With DFT-PBE, we obtain for HoPtSb (space group F-43m) a crystallographic density Dx of 11.16 g/cc and a D(EF) of 0.00 per eV per atom.
With r²SCAN+rVV10, we obtain for Sr4C2Cl5 (space group Immm) a formation energy from the elements of -2.03 eV per atom.
With DFT-HSE06, we obtain for CaSiF6 (space group R-3) a net magnetization of 0.00 μB/atom.
With DFT-r2SCAN, we obtain for Na3CoH6 (space group Fm-3m) a crystallographic density Dx of 2.28 g/cc, an energy above the convex hull of competing phases of 20 meV atom⁻¹ and an atomization energy per atom of 2.49 eV per atom.
With DFT (LDA), we obtain for SrRhH7 (space group P2/c) a net magnetization of 0.00 μB/atom.
With DFT-r2SCAN, we obtain for LuCuSi (space group P6_3/mmc) a crystallographic density Dx of 8.50 g/cc, an energy above the convex hull of competing phases of -44 meV atom⁻¹, an atomization energy per atom of 4.98 eV per atom and a D(EF) of 0.34 per eV per atom.
With r²SCAN+rVV10, we obtain for Ba3Mn9Sb2As6 (space group I-4m2) a crystallographic density Dx of 5.67 g/cc, an energy above the convex hull of competing phases of 37 meV atom⁻¹ and an atomization energy per atom of 3.85 eV per atom.
With DFT-r2SCAN, we obtain for LiCr2O4 (space group Pmc21) a mean atomic volume of 9.5 Å3/atom.